1. CaSbS2Br in C2/m, (201) surface: r²SCAN+rVV10 surface energy σ 0.4 J m-2
2. SrTiSi3O9 in P-6c2, (11-20) surface: DFT-r2SCAN surface energy σ 1.6 J m-2
3. LaZnPb in P6_3/mmc, (10-14) surface: DFT-r2SCAN surface energy σ 0.9 J m-2
4. Ti3AlO in Cmcm, (010) surface: DFT-r2SCAN surface energy σ 2.0 J m-2
5. Pb16Zr12Ti3OsO48 in P1, (101) surface: DFT-r2SCAN surface energy σ 0.9 J m-2
6. Ni34Mn3O40 in I4/mmm, (001) surface: r²SCAN+U surface energy σ 1.1 J m-2
7. nickel(II) selenate in Cmcm, (111) surface: r²SCAN+U+rVV10 surface energy σ 0.9 J m-2
8. Sc4MgRh in F-43m, (100) surface: DFT-r2SCAN surface energy σ 1.3 J m-2
9. CdBeSe2 in Pna21, (320) surface: r²SCAN+rVV10 surface energy σ 0.5 J m-2
10. MoN2 in Fd-3m, (111) surface: DFT-r2SCAN surface energy σ 0.9 J m-2
11. thallium zinc phosphate in P2_1, (100) surface: DFT-r2SCAN surface energy σ 0.4 J m-2
12. NiRhAs in P4/nmm, (211) surface, spin-unpolarized: DFT-r2SCAN surface energy σ 1.6 J m-2
13. Nb6Zn7 in R-3m, (20-25) surface: DFT-r2SCAN surface energy σ 2.2 J m-2
14. Ag3BiTe4 in C2/m, (11-1) surface: r²SCAN+rVV10 (remark: perhaps lowered by a distortion) surface energy σ 0.4 J m-2
15. GeIrSe in P2_1, (100) surface: DFT-r2SCAN surface energy σ 0.9 J m-2
16. HfTi3N2 in Amm2, (001) surface: r²SCAN+rVV10 surface energy σ 2.7 J m-2
17. FeB-type MnB in Pnma, (102) surface: DFT-r2SCAN surface energy σ 2.9 J m-2
18. Ni7PdSi8 in P-1, (10-1) surface, spin-unpolarized: DFT-PBEsol surface energy σ 2.0 J m-2
19. SrAg2In2 in Pnma, (101) surface: DFT-r2SCAN surface energy σ 0.8 J m-2
20. ZrVO4 in P2/c, (11-1) surface: r²SCAN+U surface energy σ 1.0 J m-2
21. Ag2CdSnSe3S in Cm, (001) surface: r²SCAN+rVV10 (remark: may be polar) surface energy σ 0.9 J m-2
22. Mg5Se4S in Immm, (105) surface: r²SCAN+rVV10 surface energy σ 0.5 J m-2
23. Ca2ZnP2 in Cmc2_1, (021) surface: DFT-r2SCAN (remark: may be polar) surface energy σ 0.9 J m-2
24. Sc2GeN in P63/mmc, (20-21) surface: DFT-r2SCAN surface energy σ 1.4 J m-2